DFT results

Al2VO4(PO4) in C2 was studied in DFT (r2SCAN), where its density equals 2.25 g/cm³, its energy above competing phases equals 31 meV/atom and its cohesive energy equals 5.99 eV/atom. YRhBi in F-43m was studied in DFT (r2SCAN), where its density equals 9.13 g/cm³, its energy above competing phases equals 9 meV/atom, its cohesive energy equals 4.79 eV/atom and its states at Fermi level equals 0.95 per eV per atom. Dy2Ni2As in P63/mmc was studied in DFT (r2SCAN), where its density equals 8.67 g/cm³, its energy above competing phases equals 100 meV/atom and its states at Fermi level equals 0.39 per eV per atom. Within DFT (r2SCAN), monoclinic NbAgSiO₅ in #9 is found to have a density of 5.05 g/cm³, an energy above competing phases of 22 meV/atom and a cohesive energy of 5.94 eV/atom. orthorhombic TaCuK₂Se₄ in #70 was studied in r2SCAN+rVV10, where its density equals 4.66 g/cm³, its energy above competing phases equals -9 meV/atom and its cohesive energy equals 4.23 eV/atom. tetragonal HgAg₂I₄ in #111 was studied in r2SCAN+rVV10, where its density equals 5.98 g/cm³, its energy above competing phases equals 9 meV/atom and its cohesive energy equals 2.13 eV/atom. Experimentally, HgAg2I4 (I-4) has a density of 6.02 g/cm³. Within DFT (r2SCAN), Mg3Sc2Ge3O12 in Ia-3d is found to have a density of 4.26 g/cm³ and a cohesive energy of 5.59 eV/atom. Within r2SCAN+rVV10, tetragonal Nb₂ThGe₂C in #123 is found to have a density of 8.99 g/cm³, an energy above competing phases of 83 meV/atom, a cohesive energy of 6.61 eV/atom and a states at Fermi level of 0.63 per eV per atom. Within r2SCAN+D4, monoclinic AsTeI in #11 is found to have a density of 5.47 g/cm³ and an energy above competing phases of -30 meV/atom. cubic CoAg₂LiF₆ in #225 (spin polarization neglected) was studied in r2SCAN+U, where its density equals 5.87 g/cm³. A15 IrNb₃ was studied in DFT-LDA, where its density equals 11.92 g/cm³ and its states at Fermi level equals 0.72 per eV per atom. In the lab, it shows a density of 11.52 g/cm³. Within DFT (r2SCAN), tetragonal Cu₄MgP₂ in #136 is found to have a density of 5.97 g/cm³, an energy above competing phases of 10 meV/atom, a cohesive energy of 3.70 eV/atom and a states at Fermi level of 0.14 per eV per atom.